First-principles data

- TaSn3S4Te4 (space group Pm), using the TaMo3S4Te4 cell parameters: optPBE-vdW density of states within about 0.4 eV of the Fermi level 0.442 states/eV per atom
- Zr8In4Al3Ga (space group I4/mmm): WC density of states within about 0.4 eV of the Fermi level 0.649 states/eV per atom